Q: What does PBEsol give for Sr<sub>2</sub>AlNbO<sub>6</sub> (strontium aluminum niobate) (P4/mmm) (-2% uniaxial deformation along [001])?
A: The mean atomic volume is 12 Å³/atom.

Q: What does PBEsol give for ZrPd<sub>6</sub>Ga (Cmmm) (ordered Cmmm structure) (remark: doubtful: it relaxed to a cell whose proportions differ from the given one's by over 8%)?
A: The enthalpy of formation is -0.7 eV/atom.

Q: What does PBEsol give for Co<sub>2</sub>Ag<sub>2</sub>Ir<sub>3</sub> (Cm) ((001)-plane biaxial strain: +1.6%, cell clamped out of plane)?
A: The mean nearest-neighbor separation is 2.566 Å, the shortest Ir–neighbor distance in the first coordination shell is 2.517 Å and the longest Ir–X distance (X = first-shell neighbor) is 3.135 Å.

Q: What does r2SCAN give for Li2AgAsSeS3 (Cm) (-1.2% biaxial strain in the (100) plane)?
A: The mean atomic volume is 21 Å³/atom.

Q: What does r2SCAN give for W<sub>2</sub>Ru<sub>3</sub>Ni (Cm) ((100) plane strained biaxially by +2.4%)?
A: The density of electronic states g(E) within roughly 0.2 eV on either side of the Fermi level is 1.039 states/eV per atom, the E<sub>strain</sub> is 20.92 meV atom⁻¹ and the mean in-plane normal stress in the tension-positive convention is 9.847 GPa.

Q: What does PBEsol give for YAg<sub>2</sub>Si<sub>2</sub> (I4/mmm)?
A: The softest optical mode frequency at q = 0 (negative if unstable) is 94.94 cm-1.

Q: What does r2SCAN give for AgCrTe<sub>2</sub> (R-3m)?
A: The enthalpy of formation is -0.3 eV/atom.

Task: estimate the SevenNet-0 (machine-learned potential) result for AuSnP (C2) (remark: doubtful: it relaxed to a cell whose proportions differ from the given one's by over 8%).
Answer: mean atomic volume 26 Å³/atom

Q: What does r2SCAN give for Al2PbZrO6 (R3) (R3 order with 50% unlike pairs)?
A: The enthalpy of formation is -2.8 eV/atom.

Task: estimate the r²SCAN+rVV10 result for PtHfMoS6 (P3m1).
Answer: mass per unit volume 6.192 g cm⁻³, mean nearest-neighbor separation 2.448 Å, unit-cell edge length a 3.483 Å, unit-cell parameter c 16.90 Å and mean Hf-site bond distance (CN = 6) 2.507 Å

Task: estimate the r2SCAN result for Ba<sub>3</sub>GeAlSn<sub>2</sub> (Imm2) (-4.5% uniaxial deformation along [100]).
Answer: density of electronic states g(E) within roughly 0.2 eV on either side of the Fermi level 0.503 states/eV per atom, E<sub>strain</sub> 15.12 meV atom⁻¹ and σ<sub>uniaxial</sub> (tensile > 0) -3.126 GPa

Q: What does AK13 give for CsNa<sub>2</sub>AsSe<sub>4</sub> (I-42m)?
A: The average high-frequency dielectric constant is 3.461, the direction-averaged n(0) is 1.860 and the linear birefringence (e-ray index minus o-ray index) is 0.010.

Q: What does r2SCAN give for C<sub>2</sub>Cl<sub>4</sub>N<sub>3</sub>P (Cmcm)?
A: The harmonic average of the effective mass of holes over crystal directions is 1.808 mₑ.

Task: estimate the r²SCAN+D3(BJ) result for TlGaSeTe (P-6m2).
Answer: mean atomic volume 30 Å³/atom

Q: What does PBEsol give for perovskite SrBiO<sub>3</sub> ((010) plane strained biaxially by -1.5%)?
A: The median energy of optical excitations is 2.991 eV, the E<sub>strain</sub> is 4.515 meV atom⁻¹ and the mean in-plane normal stress in the tension-positive convention is -2.944 GPa.

Task: estimate the PBEsol result for RuWPtAl (F-43m).
Answer: density of electronic states g(E) within roughly 0.2 eV on either side of the Fermi level 1.143 states/eV per atom and Fermi velocity averaged over the Fermi surface 2.134 10⁵ m/s

Q: What does PBEsol give for PbCd<sub>6</sub>Te<sub>7</sub> (R3m)?
A: The unit-cell edge length a is 4.609 Å, the unit-cell parameter c is 81.81 Å, the mass per unit volume is 5.874 g cm⁻³ and the mean nearest-neighbor separation is 2.834 Å.

Q: What does PBEsol give for Mg<sub>2</sub>Si (magnesium silicide) (Fm-3m)?
A: The bulk modulus B<sub>0</sub> is 57 GPa.
In experiments on Mg2Si (Fm-3m), the bulk modulus is 57 GPa.

Task: estimate the PBEsol result for Fr2AsOF5 (I4mm) (-1.6% uniaxial strain along [110]).
Answer: mean atomic volume 21 Å³/atom

Q: What does PBEsol give for K<sub>3</sub>TaSeTe<sub>3</sub> (R3m)?
A: The softest optical mode frequency at q = 0 (negative if unstable) is 46.32 cm-1.

Task: estimate the rev-vdW-DF2 result for ZrTa5C4 (P3m1).
Answer: calculated band gap E<sub>g</sub> 0.0 eV

Task: estimate the PBEsol+D3(BJ) result for HBr phase III (Cmc21) (-2.4% biaxial strain in the (001) plane).
Answer: calculated band gap E<sub>g</sub> 4.6 eV

Task: estimate the HSE06 result for LuFeNO (P4/mmm).
Answer: enthalpy of formation -1.7 eV/atom

Task: estimate the MACE-MPA-0+D3(BJ) (machine-learned potential) result for HfPtSe<sub>4</sub> (P1).
Answer: shear modulus (VRH average) 17.03 GPa, Young's modulus E in the Hill approximation 44.52 GPa, highest zone-center phonon frequency of the computed cell 226.1 cm-1, ΔE relative to the C2/m configuration 51.55 meV atom⁻¹ and Poisson's ratio ν<sub>H</sub> in the Hill approximation 0.307

Task: estimate the PET-OMAD-S+D3(BJ) (machine-learned potential) result for Hf<sub>2</sub>Zr<sub>2</sub>S<sub>5</sub>Se<sub>3</sub> (Pm) ([100]–[010] shear strain: +1.5%).
Answer: E<sub>strain</sub> 0.724 meV atom⁻¹ and stress in shear 0.745 GPa

Task: estimate the SevenNet-l3i5 (machine-learned potential) result for Rh<sub>21</sub>NiPt<sub>2</sub> (Immm).
Answer: mean atomic volume 14 Å³/atom

Q: What does r²SCAN+D3(BJ) give for Cu<sub>2</sub>VSeO<sub>3</sub> (Cm)?
A: The maximum local spin moment is 0.301 μB.

Task: estimate the optB88-vdW result for Nb<sub>3</sub>Co<sub>2</sub>Al<sub>3</sub> (P-62m).
Answer: magnetic moment 0.2 μ_B/atom

Task: estimate the rVV10 result for C<sub>22</sub>H<sub>24</sub>S<sub>4</sub> (P-1) (remark: doubtful: the cell isn't fully relaxed; without LO-TO splitting).
Answer: highest phonon wavenumber at q = 0 (without LO–TO splitting) 3128 cm-1

Q: What does r2SCAN give for Co<sub>2</sub>NiIr<sub>2</sub>Al<sub>5</sub> (P-1) (ordered P-1 structure) (remark: doubtful: a missing or small moment may come from starting with too little spin, or none)?
A: The enthalpy of formation is -0.7 eV/atom.

Task: estimate the LAK result for chalcopyrite MgSiP2 (I-42d) (-4.5% uniaxial strain along [110]).
Answer: harmonic average of the effective mass of holes over crystal directions 0.495 mₑ

Q: What does PET-OMAD-S (machine-learned potential) give for NbVRu<sub>3</sub>Si<sub>2</sub> (R3m)?
A: The softest optical mode frequency at q = 0 (negative if unstable) is 137.3 cm-1.